Calculated properties

a mean-field microkinetic model on rev-vdW-DF2 (worse than guessing on published processes) run on thermal ALD of CuAl2 on Al/Cu-terminated θ-CuAl2(101) from [CuCl]3, then AlH3(N(CH3)3), doses: 10 Pa for 2 s then 100 Pa for 10 s, with 5 s purges (remark: this model missed its lab check; growth may be false or begin too cold, as the functionals may put it too far downhill; growth from the precursor alone may be false; some by-products' volatility is assumed; saturation is unsure, as dense layers rebuild the surface; unlimited, CVD-like growth from an endless supply of gas, off the film's composition; the amount may depend on the film's assumed reach; the co-reactant alone keeps depositing its own metal) finished: net Al growth per cycle (400 °C) = 1.1e+07 atoms/nm², net Cu growth per cycle (400 °C) = 93 atoms/nm²
RPBE + harmonic transition-state theory on rescaled r2SCAN geometries and vibrations run on ScAl [Pm3̄m, no. 221], sulfur hopping between interstitial positions, under 1 bar of S2, as if the solution stayed dilute and no compound formed (remark: not checked against measurements; the whole cell distorts at a saddle, so it may depend much on the cell's size; beyond the dilute limit, so only a formal value) finished: log10 of the permeability in atoms/(m s) (100 °C) = 13.4, log10 of the permeability in atoms/(m s) (400 °C) = 15.3, log10 of the permeability in atoms/(m s) (800 °C) = 16.3
optB88-vdW//rev-vdW-DF2 run on the reaction Al(C2H5)2I* → Al(C2H5)I* + C2H5* on Al-terminated D023-ZrAl3(110) (remark: the same calculation in rev-vdW-DF2 missed its lab check; no saddle, as the path falls straight to the products; a reactant or product has no intact minimum; further bonds break past the saddle) finished: energy of the proposed path's top relative to the gas-phase reactant = -1.78 eV
rev-vdW-DF2 run on reaction Ru(dmpd)2* + O* → Ru(dmpd)* + CH3C(CH2)CHC(CH3)CH2O* on Ru(0001), dmpd: 2,4-dimethylpentadienyl (remark: this method missed its lab check; the path may rise further; only an estimate, as no saddle converged) finished: activation barrier from the separately adsorbed reactants = 0.16 eV
DFT (r2SCAN) run on amorphous ternary oxide containing gallium and zinc in a mole ratio of 2 to 1, O atom (bonded to 1 Ga and 2 Zn; to 1 Ga and 3 Zn without the defect; 3.77 Å from the defect) at interstitial H (charge -1; as a hydroxyl; nearest metals Ga at 2.5 Å, Ga at 2.7 Å, Ga at 3.1 Å, Ga at 3.3 Å and Ga at 3.3 Å) (remark: such values missed their lab check; a learned potential made the glass; metals trap two of the electrons; includes a lasting rearrangement of the glass) finished: quadrupole coupling C_Q of ¹⁷O = 4.80 MHz, field-gradient asymmetry η = 0.59
harmonic transition-state theory on optB88-vdW//rev-vdW-DF2 run on reaction Ta((CH3)3CN)(N(CH3)2)2(NH2)* → Ta((CH3)3CN)(N(CH3)2)(NH2)* + N(CH3)2* on N-terminated ε-TaN(10-11) (remark: the same calculation in rev-vdW-DF2 missed its lab check on barriers) finished: log10 of the forward rate constant in s⁻¹ (200 °C) = 10.0, log10 of the forward rate constant in s⁻¹ (300 °C) = 10.7, log10 of the forward rate constant in s⁻¹ (400 °C) = 11.2, log10 of the backward rate constant in s⁻¹ (300 °C, per site at unit coverages) = 0.3
HSE06 on r2SCAN geometries run on amorphous ternary oxide containing gallium and zinc in a mole ratio of 1 to 1, O atom (bonded to 2 Ga and 1 Zn; 3.11 Å from the defect) at an O vacancy (charge +2; the missing O was bonded to 2 Ga and 1 Zn; nearest metals Ga at 3.0 Å, Zn at 3.0 Å, Ga at 3.0 Å, Ga at 3.0 Å and Ga at 3.7 Å) (remark: such values missed their lab check; a learned potential made the glass; includes a lasting rearrangement of the glass) finished: quadrupole coupling C_Q of ¹⁷O = 5.22 MHz
r2SCAN+rVV10 run on β-Si₃N₄(0001) functionalized with NH₂ at 6.0/nm² and NH at 6.0/nm², gain peak (mostly the bend of NH bonded to two Si; the lower in wavenumber of 2 such) in the infrared difference spectrum (after less before, reacting groups only, field normal to the surface, 20 cm-1 line width) of the step N-H* + SiHCl3 → N-SiHCl2* + HCl, 1.5 nm² cell (remark: such values missed their lab check in r2SCAN+rVV10; the product may have lower forms) finished: harmonic wavenumber = 1205 cm-1
PBEsol on HSE06 geometries run on A-La₂O₃, chromium at the lanthanum position, charge -2, spin 5/2, about C1 symmetry, nucleus: O with 3 La at 2.35 to 2.36 Å and 1 Cr at 2.63 Å, 2.63 Å from the atom with the most spin (remark: this charge is never the stable one; the ground state is unsure) finished: isotropic ¹⁷O hyperfine coupling a = -4.43 MHz, axial ¹⁷O hyperfine coupling b (A∥ = a + 2b) = -0.26 MHz, quadrupole coupling eQVzz/h of ¹⁷O = -1.75 MHz, net spin on the atom (in its Voronoi cell) = 0.049 electrons
transition-state theory on r2SCAN+rVV10 run on hydrogenated amorphous silicon (a-Si:H) containing 10% hydrogen (H₁₂Si₁₀₈ supercell), reaction Si-H + NH3 → Si-NH2 + H2 of one molecule with one Si-H bond, at one 1.5 Å bond picked for a low transition state, with the attacked Si bonded to H at 1.50, Si at 2.32, Si at 2.36 and Si at 2.37 Å, and the leaving H to 1 Si (remark: not checked against measurements; a learned potential made the glass; may be several orders of magnitude too high; the highest of 2 saddles; no tunnelling or back reaction) finished: log10 of the rate constant in s⁻¹ (once the molecule is beside the bond, 25 °C) = -1.0
DFT (r2SCAN) run on Hf at an Zr site in a-Zr₄₁Si₁₁N₄₈, mean over sites (remark: not checked against measurements; a learned potential made the glass; sites were chosen for an easy hop of the host's atom) finished: binding energy to a neighbouring Zr vacancy (positive if they attract) = -0.03 eV, barrier to hop into a neighbouring Zr vacancy = 2.15 eV, activation energy of the vacancy hop relative to Zr's own (barrier difference less binding) = 0.21 eV
harmonic transition-state theory on RPBE//rev-vdW-DF2 run on dissociation of adsorbed Si₂Cl₆ into SiCl₂SiCl₃* and Cl* on Si-terminated TiSi₂(111) (C54 structure) bearing 8.8 Cl atoms per nm², 1.36 nm² cell (remark: the layer has a lower arrangement that the search missed; the surface itself rearranges; counts from the reactant's rearranged layer; the search may have missed a lower arrangement of the layer; may include a further rebuilding of the surface; may be too fast, as any rise to the separated fragments isn't counted) finished: log10 of the reaction probability per collision from the gas (300 °C, if the layer doesn't block it) = -35.3
hybrid DFT (HSE06) run on alpha-quartz SiO₂, fluorine at the oxygen position complexed with hafnium at the silicon position, charge 0, spin 1/2, about C1 symmetry, nucleus: F with 1 Hf at 1.99 Å and 1 Si at 2.18 Å, part of the defect, 2.18 Å from the atom with the most spin (remark: this charge is never the stable one) finished: net spin on the atom (in its Voronoi cell) = 0.131 electrons, net s spin on the atom (in its PAW sphere) = 0.005 electrons, net p spin on the atom (in its PAW sphere) = 0.088 electrons
ωB97M-V on a saddle from the learned potential OrbMol-v2 run on gas-phase HI activation by RuCl₂(CO)₂ through oxidative addition to yield RuHCl₂I(CO)₂ (remark: not checked against measurements; DFT didn't confirm this saddle) finished: transition-state electronic energy relative to the separated reactants (singlet path, step 2 of 2) = 32.0 kJ/mol
hybrid DFT (HSE06) run on In_Si–H complex near the Si(001)/HfO₂ interface, 3.0 Å into the Si from interface 1, the upper (001) face of Si against HfO2 (remark: one site in one model; its depth differs with its charge; this method missed its lab check) finished: transition level above valence band of Si (+1/0) = 0.22 eV
HSE06 on r2SCAN geometries run on amorphous ternary oxide containing indium and gallium in a mole ratio of 2 to 1, O atom (bonded to 2 In and 1 Ga at 1.86 to 2.28 Å), defect-free, quenched sample 5 (remark: such values missed their lab check; a learned potential made the glass) finished: quadrupole coupling C_Q of ¹⁷O = 4.85 MHz
DFT (r2SCAN) run on Mn diffusion along the Σ11 (113)[1-10] symmetric tilt grain boundary in fcc Rh (remark: this method missed its lab check) finished: energy of the substitutional Mn above the most stable state of Mn there = 0.00 eV, energy of the pair of substitutional Mn and a vacancy on Rh sites above the most stable state of Mn there = 1.36 eV, energy of the Mn interstitial or interstitialcy above the most stable state of Mn there = 2.87 eV
TASK run on interstitial H near the Al₂SiO₅/GaN(0001) interface, 2.4 Å into the GaN from interface 2, the N face, (000-1), of GaN against Al2SiO5, bonded to 1 Ga + 1 N at charge +1, bonded to 2 Ga at charge -1 (remark: one site in one model; a metastable level in HSE06; the same calculation in HSE06 missed its lab check) finished: transition level above valence band of GaN (0/-1) = 1.30 eV
ωB97M-V/SMD//B3LYP-D4 run on the third transition state in the aqueous cleavage of the Si-P bond of Si(OH)3-PH2 (a cluster model of phosphorus-doped silicon) by OH⁻, 3 further explicit waters, etchant at 1 mol/L, associative path; at this point: H transfer finished: intrinsic atomic orbital charge on the central Si = 1.92 e, intrinsic atomic orbital charge on the leaving P = -0.50 e
r2SCAN+rVV10 run on Be-substituted ZnO in the layered hexagonal phase, kept flat, with Be at 8.33% cation-site occupancy, clamped to the wurtzite phase's (0001) plane at -3% biaxial strain, one quasi-random Zn44Be4O48 cell finished: mean Bader charge of Zn = 1.28 e, mean Bader charge of Be = 1.75 e, mean Bader charge of O = -1.32 e
DFT (r2SCAN) run on α-SnO, sodium at the tin position complexed with a vacant oxygen site, charge +1, atom: Na with 3 O at 2.27 to 2.31 Å, part of the defect finished: Bader charge of Na (ground state) = 0.87 e
RPBE on rescaled r2SCAN geometries run on Ni₃Si [Pm3̄m, no. 221], cleavage along the (100) plane, L12 structure, cut between atomic planes 1.73 Å apart, with Ni and Si outermost on one side and Ni on the other (remark: not checked against measurements) finished: relaxed work of separation (both faces together, in the 1×1 cell) = 4.28 J/m², rigid work of separation (both faces together, unrelaxed) = 4.49 J/m², peak traction (in rigid separation, estimated at r2SCAN's peak opening) = 31.8 GPa
r2SCAN-D4//ωB97X-D3(BJ) run on product-side complex on the gas-phase ligand-exchange pathway from RhCl(CO)₂ + BBr₃ to RhBr(CO)₂ + BBr₂Cl, singlet (remark: not checked against measurements) finished: enthalpy at 298 K relative to the separated reactants = -124.4 kJ/mol
LAK + defect scattering theory run on CaSi [Cmcm, no. 63], interstitial carbon atom complexed with a vacant calcium site (remark: not checked against measurements; only metastable, as the same atoms are lower as a pair) finished: residual resistivity in the dilute limit (averaged over directions) = 81.0 μΩ cm per at.%
r2SCAN+rVV10 run on substrate-free ZrO₂ film with a thickness of 6 cation layers, cut parallel to the (111) plane of the polar Pca21 crystal, polar axis c, 1×2 cell, with 2 × (OH⁻ added on the positive face and H⁺ added on the negative face), doped with 1 Si for Zr per 92 Å² cell, dopants in the outermost cation layer at the polarization's negative face (remark: not checked against measurements) finished: mean change on doping in the bond vectors of cation layer 1 (counted from the polarization's positive face) = 0.00 Å, mean change on doping in the bond vectors of cation layer 2 (counted from the polarization's positive face) = 0.00 Å, mean change on doping in the bond vectors of cation layer 3 (counted from the polarization's positive face) = 0.01 Å, mean change on doping in the bond vectors of cation layer 4 (counted from the polarization's positive face) = 0.03 Å, mean change on doping in the bond vectors of cation layer 5 (counted from the polarization's positive face) = 0.10 Å, mean change on doping in the bond vectors of cation layer 6 (counted from the polarization's positive face) = 0.30 Å
PBE0-D3(BJ)//ωB97X-D3(BJ) run on gaseous Co(acac)(OOH), acac: acetylacetonate finished: energy of the doublet relative to the quartet = 37.6 kJ/mol
r2SCAN+rVV10 run on two WSSe layers stacked halfway between AbA BcB and AbA CaC, the top one S-W-Se and the bottom one Se-W-S from below, under a vertical pressure of 1 GPa, sites lettered from the bottom, anions in capitals (remark: not checked against measurements) finished: energy (enthalpy) relative to AbA BcB stacking = 21.07 meV per unit cell, interlayer spacing between the facing atomic planes = 3.081 Å
r2SCAN+rVV10 run on NH₂ on GaAs(100) (2×2) with As dimers each bearing a single H, coverage 0.78 per nm², reacted: NH3 (with H from the surface, unbound) (remark: not checked against measurements; other products may be lower) finished: reactive adsorption energy from the gas (negative if exothermic) = -2.05 eV
hybrid DFT (HSE06) run on normal Si-Si bond near the interface between Si(001) and SiO₂, 0.2 Å into the amorphous SiO2 from interface 2, at a site bonded to 1 O + 3 Si (remark: one site in one model) finished: shortest distance across the site, Si-Si (charge state 0) = 2.35 Å
PBEsol ΔSCF on r2SCAN+rVV10 geometries run on clean Cu(111) surface, C atom (in CO; bonded to O, and to 3 Cu of the surface) of the adsorbed product of the step Ni(CO)4 → Ni(CO)3* + CO*, coverage 1.14 per nm² (remark: not checked against measurements; the product may have lower forms) finished: core-level C 1s binding-energy shift (relative to C bonded to O and Ni in gaseous Ni(CO)4, after adding the adsorbate-free surface's work function) = -3.34 eV
rev-vdW-DF2 run on adsorbed CH₃CH₂I on Mo(110) with preadsorbed N(CH₃)₂ at 4.5 per nm², 1.12 nm² cell (remark: the program warned about an electronic state; the layer rearranges into a higher form than its reference, and a lower one may exist) finished: shortest bond from adsorbate I to surface Mo = 2.75 Å, longest C-H bond length within the adsorbate = 1.10 Å, C-C bond length within the adsorbate = 1.51 Å, C-I bond length within the adsorbate = 2.33 Å
harmonic transition-state theory on rev-vdW-DF2 run on H₂* + I* → HI* + H* on the Mo/Si-terminated (110) surface of tetragonal MoSi₂ (remark: this method missed its lab check on barriers) finished: log10 of the forward rate constant in s⁻¹ (200 °C, per site at unit coverages) = -1.0, log10 of the forward rate constant in s⁻¹ (300 °C, per site at unit coverages) = 1.3, log10 of the forward rate constant in s⁻¹ (400 °C, per site at unit coverages) = 3.0, log10 of the backward rate constant in s⁻¹ (300 °C, per site at unit coverages) = 11.9